Calculated properties

| Compound | Space group | Case | Theory | Remark | Surface energy γ [J/m2] |
|---|---|---|---|---|---|
| TlTaSe3 | Pnma | (001) surface, 14.7 Å film | AM05 | doubtful: it includes the strain energy of another functional's geometry | 0.08 |
| RhAsTe | P213 | (0 0 1)-oriented surface, 6.2-Å-thick slab | DFT-PBEsol | - | 0.98 |
| MgPbSnSe3 | P3m1 | (11-20) surface, 6.2 Å film | SevenNet-0 (machine-learned potential) | - | 0.36 |
| Pd2Ag2Al | I4/mmm | (1 1 0)-oriented surface, 6.1-Å-thick slab | hybrid DFT (HSE06) | doubtful: it includes the strain energy of another functional's geometry | 1.15 |
| Pd3Cu7 | C2/m | (1 0 0)-oriented surface, 6.4-Å-thick slab | MEAM (force field) | - | 1.70 |
| Ag2PO4 | Fddd | (0 0 1)-oriented surface, 8.9-Å-thick slab | DFT (r2SCAN) | - | 0.71 |
| Ca3CrN3 | Cmcm | (0 0 1)-oriented surface, 12.5-Å-thick slab | PET-OMat-S (machine-learned potential) | - | 0.58 |
| TiTaAl2C4 | C2/m | (010) surface, 4.6 Å film | DFT (r2SCAN) | - | 3.08 |
| NaPrS2 | R-3m | (11-20)-oriented surface, 4.1-Å-thick slab | r2SCAN+rVV10 | doubtful: it includes the strain energy of another functional's geometry | 0.63 |
| NbWB | Cmcm | (1 0 0)-oriented surface, 4.9-Å-thick slab | SevenNet-l3i5 (machine-learned potential) | - | 3.90 |
| Cu2ZnSiS3Se | Cm | (0 1 0)-oriented surface, 11.1-Å-thick slab | DFT-PBEsol | - | 0.61 |
| K2Na2HgAs2 | R-3m | (11-20)-oriented surface, 8.0-Å-thick slab | r2SCAN+D3(BJ)-ATM | - | 0.37 |